Simulation summary

We ran DFT (r2SCAN) on an In atom (bonded to 5 O; 3.00 Å from the defect) at interstitial H (charge -1; as a hydroxyl; nearest metals Zn at 2.6 Å, Zn at 2.6 Å, In at 2.6 Å, In at 2.8 Å and In at 2.8 Å) in amorphous oxide with a metal composition of In:Ga:Zn = 2:1:3 (remark: not checked against measurements; a learned potential made the glass; it may ionize in a larger cell; metals trap two of the electrons, and in HSE06 such forms are almost never as stable as charge +1; includes a lasting rearrangement of the glass; without the cell's charged background, about 0.2 eV higher per unit of positive charge; with the core hole its sign may differ) and found that its initial-state In 1s core-level shift (CLS) from the mean In binding energy in the defect-free film is 0.29 eV and its In 1s binding energy shift without final-state effects, relative to the same atom in the absence of the defect is 0.18 eV. We ran DFT (r2SCAN) on an In atom (bonded to 6 O; to 5 O without the defect; 2.93 Å from the defect) at interstitial H (charge -1; as a hydroxyl; nearest metals In at 2.4 Å, In at 2.5 Å, In at 2.7 Å, In at 2.9 Å and In at 2.9 Å) in am-In$_2$O$_3$ (remark: not checked against measurements; a learned potential made the glass; it may ionize in a larger cell; metals trap two of the electrons, and in HSE06 such forms are almost never as stable as charge +1; includes a lasting rearrangement of the glass; without the cell's charged background, about 0.2 eV higher per unit of positive charge; with the core hole its sign may differ) and found that its initial-state In 1s core-level shift (CLS) from the mean In binding energy in the defect-free film is -0.21 eV and its In 1s binding energy shift without final-state effects, relative to the same atom in the absence of the defect is -0.11 eV. We ran DFT (r2SCAN) on an In atom (neighbours O at 2.08, 2.12, 2.25 and 2.27 Å; H at 1.75 Å; nearest metal Ga at 3.28 Å; 1.75 Å from the defect) at an O vacancy with one H 2.9 Å away (charge -1; as H on metal; the missing O was bonded to 1 In and 2 Ga; the metals nearest to the vacant site are Ga at 1.4 Å, Ga at 1.6 Å, In at 2.2 Å, Ga at 2.8 Å and Ga at 3.5 Å) in amorphous oxide with a metal composition of In:Ga:Zn = 2:3:1 (remark: not checked against measurements; a learned potential made the glass; metals trap two of the electrons, and in HSE06 such forms are almost never as stable as charge +1; without the cell's charged background, about 0.2 eV higher per unit of positive charge; with the core hole its sign may differ) and found that its initial-state In 1s core-level shift (CLS) from the mean In binding energy in the defect-free film is 0.10 eV and its In 1s binding energy shift without final-state effects, relative to the same atom in the absence of the defect is -0.36 eV. We ran DFT (r2SCAN) on an In atom (bonded to 5 O; 2.71 Å from the defect) at interstitial H (charge +1; as a hydroxyl; nearest metals In at 2.6 Å, In at 2.7 Å, Ga at 2.7 Å, In at 2.8 Å and In at 3.0 Å) in amorphous oxide with a metal composition of In:Ga:Zn = 2:1:2 (remark: not checked against measurements; a learned potential made the glass; without the cell's charged background, about 0.2 eV higher per unit of positive charge; with the core hole its sign may differ) and found that its initial-state In 1s core-level shift (CLS) from the mean In binding energy in the defect-free film is 0.34 eV and its In 1s binding energy shift without final-state effects, relative to the same atom in the absence of the defect is -0.09 eV. We ran DFT (r2SCAN) on an In atom (bonded to 6 O; 3.80 Å from the defect) at interstitial H (charge -1; as H on metal; nearest metals Zn at 1.6 Å, In at 2.3 Å, In at 2.6 Å, Zn at 3.7 Å and Ga at 3.7 Å) in amorphous In-Ga-Zn oxide (In:Ga:Zn = 3:1:1) (remark: not checked against measurements; a learned potential made the glass; usually not the lowest form at this charge; includes a lasting rearrangement of the glass; without the cell's charged background, about 0.2 eV higher per unit of positive charge; with the core hole its sign may differ) and found that its initial-state In 1s core-level shift (CLS) from the mean In binding energy in the defect-free film is 0.12 eV and its In 1s binding energy shift without final-state effects, relative to the same atom in the absence of the defect is 0.07 eV. We ran DFT (r2SCAN) on an In atom (with a share of the trapped electrons; neighbours O at 2.25, 2.30, 2.31, 2.34 and 2.44 Å; nearest metal In at 3.09 Å; 3.0 Å from the defect) at interstitial H (charge -1; as a hydroxyl; nearest metals Ga at 2.5 Å, In at 2.7 Å, In at 2.9 Å, In at 2.9 Å and In at 3.0 Å) in amorphous oxide with a metal composition of In:Ga:Zn = 3:2:1 (remark: not checked against measurements; a learned potential made the glass; it may ionize in a larger cell; metals trap two of the electrons, and in HSE06 such forms are almost never as stable as charge +1; includes a lasting rearrangement of the glass; without the cell's charged background, about 0.2 eV higher per unit of positive charge; with the core hole its sign may differ) and found that its initial-state In 1s core-level shift (CLS) from the mean In binding energy in the defect-free film is 0.54 eV and its In 1s binding energy shift without final-state effects, relative to the same atom in the absence of the defect is -0.05 eV. When an In atom (bonded to 6 O; 2.63 Å from the defect) at interstitial H (charge +1; as a hydroxyl; nearest metals In at 2.5 Å, In at 2.6 Å, In at 2.7 Å, In at 2.8 Å and In at 3.2 Å) in amorphous In-Zn oxide (In:Zn = 5:1) is calculated with DFT (r2SCAN) (remark: not checked against measurements; a learned potential made the glass; without the cell's charged background, about 0.2 eV higher per unit of positive charge; with the core hole its sign may differ), the initial-state In 1s core-level shift (CLS) from the mean In binding energy in the defect-free film is 0.11 eV and the In 1s binding energy shift without final-state effects, relative to the same atom in the absence of the defect is 0.13 eV. We ran DFT (r2SCAN) on an In atom (neighbours O at 2.09, 2.14, 2.17, 2.23 and 2.46 Å; H at 1.83 Å; nearest metal Zn at 2.80 Å; 1.83 Å from the defect) at an O vacancy holding two H (charge 0; as two H on metals; the missing O was bonded to 3 In and 1 Zn; nearest metals Zn at 1.9 Å, In at 2.1 Å, In at 2.2 Å, In at 2.8 Å and In at 3.0 Å) in a-In-Zn-O (cation ratio In:Zn = 1:1) (remark: not checked against measurements; a learned potential made the glass; with the core hole its sign may differ) and found that its initial-state In 1s core-level shift (CLS) from the mean In binding energy in the defect-free film is -0.05 eV and its In 1s binding energy shift without final-state effects, relative to the same atom in the absence of the defect is -0.03 eV. We ran DFT (r2SCAN) on an In atom (bonded to 5 O; to 6 O without the defect; 2.69 Å from the defect) at an O vacancy (charge +2; the missing O was bonded to 4 In; nearest metals In at 2.4 Å, In at 2.5 Å, In at 2.5 Å, In at 2.7 Å and Zn at 3.5 Å) in a-In-Zn-O (cation ratio In:Zn = 2:1) (remark: not checked against measurements; a learned potential made the glass; without the cell's charged background, about 0.2 eV higher per unit of positive charge; with the core hole its sign may differ) and found that its initial-state In 1s core-level shift (CLS) from the mean In binding energy in the defect-free film is 0.09 eV and its In 1s binding energy shift without final-state effects, relative to the same atom in the absence of the defect is -0.18 eV. When an In atom (bonded to 5 O; 3.16 Å from the defect) at an O vacancy (charge +2; the missing O was bonded to 3 In; nearest metals In at 1.8 Å, In at 2.4 Å, In at 2.5 Å, In at 3.2 Å and In at 3.3 Å) in amorphous oxide with a metal composition of In:Ga:Zn = 10:1:1 is calculated with DFT (r2SCAN) (remark: not checked against measurements; a learned potential made the glass; without the cell's charged background, about 0.2 eV higher per unit of positive charge; with the core hole its sign may differ), the initial-state In 1s core-level shift (CLS) from the mean In binding energy in the defect-free film is 0.23 eV and the In 1s binding energy shift without final-state effects, relative to the same atom in the absence of the defect is -0.01 eV. When an In atom (bonded to 5 O; 2.40 Å from the defect) at an O vacancy (charge +2; the missing O was bonded to 3 In and 1 Zn; nearest metals In at 2.0 Å, Zn at 2.3 Å, In at 2.4 Å, In at 2.7 Å and In at 3.5 Å) in a-In-Zn-O (cation ratio In:Zn = 1:3) is calculated with DFT (r2SCAN) (remark: not checked against measurements; a learned potential made the glass; includes a lasting rearrangement of the glass; without the cell's charged background, about 0.2 eV higher per unit of positive charge; with the core hole its sign may differ), the initial-state In 1s core-level shift (CLS) from the mean In binding energy in the defect-free film is 0.17 eV and the In 1s binding energy shift without final-state effects, relative to the same atom in the absence of the defect is 0.10 eV. When an In atom (bonded to 5 O; to 6 O without the defect; 2.68 Å from the defect) at an O vacancy with one H 2.5 Å away (charge -1; as H on metal; the missing O was bonded to 3 In and 1 Zn; the metals nearest to the vacant site are In at 1.6 Å, In at 1.8 Å, Zn at 2.7 Å, In at 2.7 Å and In at 3.3 Å) in amorphous oxide with a metal composition of In:Ga:Zn = 5:1:3 is calculated with DFT (r2SCAN) (remark: not checked against measurements; a learned potential made the glass; metals trap two of the electrons, and in HSE06 such forms are almost never as stable as charge +1; without the cell's charged background, about 0.2 eV higher per unit of positive charge; with the core hole its sign may differ), the initial-state In 1s core-level shift (CLS) from the mean In binding energy in the defect-free film is -0.29 eV and the In 1s binding energy shift without final-state effects, relative to the same atom in the absence of the defect is 0.10 eV.